Simulation summary

| compound | case | theory | remark | result |
|---|---|---|---|---|
| free-standing (100) slab of polar orthorhombic (Pca21) ZrO2 with 6 cation layers | polar axis along c, 2 HF adsorbed on each surface per 26 Å² cell | r²SCAN+rVV10 | not checked against measurements | change from the bulk in the spacing between cation layers 1 and 2 (counted from the surface, mean of both faces) 0.4 %; change from the bulk in the spacing between cation layers 2 and 3 (counted from the surface, mean of both faces) 0.0 %; change from the bulk in the spacing between cation layers 3 and 4 (counted from the surface, mean of both faces) 0.0 % |
| free-standing (110) slab of polar orthorhombic (Pca21) HfO2 with 8 cation layers | polar axis along c, under -1.5% biaxial strain, clean surfaces | r²SCAN+rVV10 | this method missed its lab check | change from the bulk in the spacing between cation layers 1 and 2 (counted from the surface, mean of both faces) -16.3 %; change from the bulk in the spacing between cation layers 2 and 3 (counted from the surface, mean of both faces) 7.3 %; change from the bulk in the spacing between cation layers 3 and 4 (counted from the surface, mean of both faces) -5.0 %; change from the bulk in the spacing between cation layers 4 and 5 (counted from the surface, mean of both faces) 2.9 % |
| slab model of the monoclinic Hf0.5Zr0.5O2 (001) surface (P21/c, free-standing, 2 cation layers) | alternating Hf/Zr layers, coverage of 2 H2O per 27 Å² surface cell on each side | r²SCAN+rVV10 | not checked against measurements; sensitive to the arrangement of H | change from the bulk in the spacing between cation layers 1 and 2 (counted from the face with the higher vacuum level) 1.4 % |